First-principles data

Compound & Symmetry & System & Functional & Remark & Result \\
\hline
Pb3S2Se & Immm & - & HISS & - & calculated direct band gap 0.971 eV \\
orthorhombic Co3TaTi2 & Imma & - & PET-OMat-S (machine-learned potential) & - & Hill-averaged shear modulus GH 55.48 GPa; aggregate Young's modulus Y (VRH) 150.9 GPa; Hill-averaged Poisson ratio 0.360; isotropic aggregate VP 5.202 km s⁻¹; polycrystalline transverse sound velocity 2.433 km s⁻¹; θD from the mean sound velocity 343.4 K \\
Hf3RuPd2 & P4/mmm & (110) surface, 4.5 Å film & hybrid DFT (HSE06) & - & vacuum work function 3.75 eV \\
orthorhombic CsMnO4 & Pnma & Re substituting for Mn, 1 in 4 & r2SCAN+rVV10 & - & calculated max. energy gap near EF 2.471 eV; calculated HOMO-LUMO energy gap ΔEHL 2.471 eV \\
monoclinic Co2Ge3 & C2/c & - & DFT (PBEsol) & - & B0 134 GPa \\
monoclinic AsGa4In4N7 & Pm & - & BEEF-vdW & - & D(E) averaged from about 0.4 eV below to about 0.4 eV above EF 0.061 states/eV per atom \\
tetragonal Bi2HfMgPt2 & I-42d & (110) surface, 6.8-Å-thick slab & DFT (PBEsol) & - & mean nearest-neighbor separation 2.710 Å; z_max − z_min of the slab's atomic positions 5.114 Å; closest atom–atom distance 2.586 Å \\
monoclinic CsI4 & P2_1/c & (001) surface, 10.2-Å-thick slab & hybrid DFT (HSE06) & - & calculated direct band gap 2.806 eV \\
cubic AlMo & Fd-3m & (001) surface, 7.7-Å-thick slab & hybrid DFT (HSE06) & - & vacuum work function 4.04 eV \\
cubic TcV & Pm-3m & - & r2SCAN+SOC & - & E_f -0.45 eV atom⁻¹ \\
tetragonal CGe4Si4Sn & I-4m2 & B substituting for C, sublattice concentration 1/5 & SOGGA & - & D(E) averaged from about 0.4 eV below to about 0.4 eV above EF 0.157 states/eV per atom \\
tetragonal Br2Cl4Cs2Ir & I4/mmm & - & SCAN+rVV10 & - & calculated VBM–CBM gap 0.00 eV \\
monoclinic I2S2Ti & C2/m & nanosheet, 2L & r2SCAN+SOC & - & E_vac − E_VBM 5.90 eV \\
hexagonal CaFe6Ge6 & P6/mmm & - & DFT (PBEsol) & doubtful & D(E) averaged from about 0.4 eV below to about 0.4 eV above EF 0.740 states/eV per atom; largest local spin magnetic moment μ_spin 1.573 μB \\
hexagonal nickel dioxide (NiO2) & P6_3mc & nanosheet, 1L & optPBE-vdW & - & directionally averaged hole effective mass (harmonic mean) 3.900 mₑ \\
Al2NP & P3m1 & O substituting for P (site 2 of 2), 1 in 8 & DFT (PBEsol) & - & calculated HOMO-LUMO energy gap ΔEHL 0.000 eV \\